Calculated properties

Q: What does r²SCAN+rVV10 give for Si(100) slab with HF uptake of 1.7 molecules per square nanometre, built from the bare p(2×2) surface with buckled dimers (simulation cell with a 1.18 nm² cross-section parallel to the surface) (remark: from a provisional projection)?
A: The mean ICOHP in the starting surface of the silicon–silicon back bonds that remain intact, surface Si subsequently bonded to 1 added F is -5.42 eV and the average back-bond ICOHP to Si after surface modification (unbroken bonds, surface Si with 1 added F) is -5.48 eV.